Task: estimate the PBEsol result for a neutral Ta vacancy defect (next to 4 Au, 4 Nb and 6 Ta) in Ta$_{3}$Nb$_{2}$Au (P4/mmm, no. 123) (pure-element reservoirs, 24-atom supercell).
Answer: formation energy 2.13 eV